At the r²SCAN+rVV10 level, polar orthorhombic (Pca21) Hf0.5Zr0.5O2 with Sn on 6.25% of the cation sites ((001) epitaxial film, biaxial strain of +2%, alloy modelled by one Hf15Zr15Sn2O64 SQS, spatially uniform switching via a tetragonal structure) (remark: the tetragonal structure is no minimum here, so the path may pass by others) shows an average anion displacement during polarization switching, measured against the cations of 0.494 Å and a path-averaged Z* per anion of -1.86 e.

At the TASK level, a Ge vacancy near the interface of SiO2 on Ge(001) (2.0 Å into the Ge from interface 1, at a site bonded to 4 Ge) (remark: one site in one model; not converged with the cell's size; the same calculation in HSE06 missed its lab check) shows a Fermi energy relative to the Ge VBM at which charge states 0 and -2 are equally stable of 0.02 eV.

According to rev-vdW-DF2, CHOH on Ir(111) precovered with C5HF6O2 (hfac) at 1.9 per nm² (1.61 nm² cell, hfac: hexafluoroacetylacetonate) has a net QTAIM charge on the adsorbate of 0.26 e, an adsorption-induced work function shift Δφ of -0.11 eV and a highest unscaled harmonic adsorbate frequency ω_max of 2931 cm⁻¹.

At the harmonic transition-state theory on RPBE//rev-vdW-DF2 level, the reaction Rh(CH2CHCH2)(CO)2* → Rh(CH2CHCH)(CO)2* + H* on Rh(111) precovered with 6.0 NH per nm² (1.01 nm² cell) (remark: the layer rearranges into a higher form than its reference, and a lower one may exist; may be too fast, as any rise to the separated fragments isn't counted) shows a decadic logarithm of the forward rate coefficient in s⁻¹ at 200 °C of 1.2, a decadic logarithm of the forward rate coefficient in s⁻¹ at 300 °C of 3.3, a decadic logarithm of the forward rate coefficient in s⁻¹ at 400 °C of 4.7 and a common logarithm of the reaction probability per surface collision from the gas phase at 300 °C, layer blocking not included of -11.8.

According to HSE06 on r²SCAN geometries, an O atom (bonded to 4 In; 2.67 Å from the defect) at interstitial H (charge +1; as a hydroxyl; nearest metals Zn at 2.6 Å, In at 2.6 Å, In at 2.7 Å, In at 2.7 Å and In at 2.8 Å) in amorphous In-Ga-Zn-O (In:Ga:Zn = 5:1:3) (remark: such values missed their lab check; a learned potential made the glass) has a ¹⁷O quadrupolar coupling constant C_Q of -1.30 MHz.

According to HSE06 on r²SCAN geometries, CdSe:I (wurtzite, P6₃mc) with I replacing 2.78% of the Se atoms (4.9×10²⁰ cm⁻³) (periodic dopant array, charge state q = 0, cell fixed to the undoped r2SCAN+rVV10 lattice, no SOC) (remark: this method missed its lab check) has a rigid-band optical mass m*_opt along c of the undoped crystal at matched electron density of 0.294 m0 and an optical effective mass perpendicular to the c axis (undoped host, rigid bands, same electron concentration) of 0.326 m0.

According to rev-vdW-DF2, a bilayer of WSSe (Se-W-S from the bottom) on WSSe (S-W-Se from the bottom) sliding from AbA BcB to AbA CaC stacking (under a vertical pressure of 1 GPa, sites lettered from the bottom, anions in capitals) (remark: not checked against measurements) has a unit-cell parameter frozen at the single-layer value of 3.234 Å, a change in electrostatic potential difference across the slab (vacuum above minus vacuum below) of 102.9 mV, a switchable 2D polarization (half the absolute change in out-of-plane dipole moment per unit area) of 0.455 pC/m, a 2D elastic stiffness c11 (single layer) of 137.3 N/m and a 2D elastic stiffness c12 (single layer) of 26.4 N/m.

According to hybrid DFT (HSE06), extra Si atom at an interstitial site near the SiO2/Si3N4 interface (6.6 Å into the amorphous Si3N4 from interface 2, bonded to 4 N at charge +4, bonded to 1 H + 2 N + 1 Si at charge -2, Fermi level at the VBM of amorphous Si3N4, against Si) (remark: one site in one model; includes a wider rearrangement of the stack; the defect moves or rebonds away from this site; not converged with the cell's size; its depth differs with its charge; not checked against measurements) has a defect formation energy in charge state -2 of 6.81 eV.